First-principles data

| Crystal | Case | Method | Remark | C_Q (e²qQ/h) of ⁷¹Ga [MHz] |
|---|---|---|---|---|
| amorphous InGaZnO₄ | Ga atom (bonded to 4 O at 1.82 to 1.85 Å), defect-free, quenched sample 2 | LAK on r2SCAN geometries | such values missed their lab check; a learned potential made the glass; the sign means little, as η is near 1 | 11.3 |